DFT results

With vdW-DF-cx, we obtain for In2 O6 Ti1 Zn1 (space group R3, no. 146) a volume of 11.6 Å³ per atom. Calculations on C1 Ge1 Si2 (space group Pmm2, no. 25) with GFN1-xTB (tight binding) yield a volume of 16.9 Å³ per atom. Calculations on CsAgPo (space group P4/nmm) (+2% biaxial strain in the (001) plane) with CAM-B3LYP+SOC yield a volume of 41.0 Å³ per atom. Calculations on Cd1 In1 O4 Sc1 (space group Imma, no. 74) with PBEsol yield a volume of 13.4 Å³ per atom.